First-principles data

We ran r²SCAN on a NbReOs2(001) slab in Cmcm and found that its E_vac − E_F is 4.71 eV.